Computed values

| Crystal | Case | Method | Remark | Infrared intensity (per cell, field normal to the surface) [km/mol] |
|---|---|---|---|---|
| alpha-cristobalite SiO₂ (101) surface carrying 4.9 × 10¹⁴ single silanols/cm² | band of the C-O stretch of O bonded to C and Hf (mixed with the rock of CH3 bonded to C; the lower in wavenumber of 2 such; 2 modes per cell) at the reacting site after the step O-H* + Hf(OiPr)4 → O-Hf(OiPr)3* + iPrOH, 1.6 nm² cell | rev-vdW-DF2 | not checked against measurements; the product may have lower forms | 180 |
| dimerized Si(100) slab (2×1 reconstruction, one terminal H per dimer atom) | band of the C-C stretch of CH3 bonded to C (the 3rd highest in wavenumber of 3 such; 2 modes per cell) at the reacting site after the step Si-H* + Mo(NtBu)2(NMe2)2 → Si-Mo(NtBu)2(NMe2)* + HNMe2, 1.2 nm² cell | GGA-PBEsol | not checked against measurements; the product may have lower forms | 0.4 |
| pristine Mo(110) | band of the symmetric stretch of H bonded to B and Mo (mixed with the antisymmetric stretch of H bonded to B and Mo; the 2nd highest in wavenumber of 3 such; one mode per cell) at the reacting site after the step BH3 → BH2* + H*, 1.1 nm² cell | r²SCAN+rVV10 | not checked against measurements; the product may have lower forms | 0.0 |
| β-Si3N4(0001) with 6.0 NH2 and 6.0 NH per nm² | band of the Hf-N stretch of NH2 bonded to Hf (the lower in wavenumber of 2 such; one mode per cell) at the reacting site after the step N-HfCl2(NH2)* + NH3 → N-HfCl(NH2)2* + HCl (earlier: HfCl4 binds at N-H and loses Cl as HCl, then NH3 replaces the grafted group's Cl with NH2, releasing HCl), 1.5 nm² cell | GGA-PBEsol | not checked against measurements; the product may have lower forms; less sure, as it couples to atoms that were held | 3.7 |
| amorphous InGaZnO4 with 6.9 OH per nm² | band of the bend of OH bonded to Ga and In (the lower in wavenumber of 2 such; one mode per cell) at the reacting site after the step O-Si(SiCl3)Cl2* + H2O → O-Si(SiCl3)Cl(OH)* + HCl (earlier: Si2Cl6 binds at O-H and loses Cl as HCl; SiCl3 = trichlorosilyl), 1.2 nm² cell | r²SCAN+rVV10 | not checked against measurements; one small patch, and a learned potential made the glass; the product may have lower forms | 43 |
| hydroxylated α-Al2O3(0001), with 15.3 bridging OH per nm² | band of the Mo-O stretch of O bonded to Al and Mo (one mode per cell) at the reacting site before the step O-MoCl4* + H2O → O-MoCl3(OH)* + HCl (earlier: MoCl5 binds at O-H and loses Cl as HCl), 1.4 nm² cell | r²SCAN+rVV10 | not checked against measurements | 120 |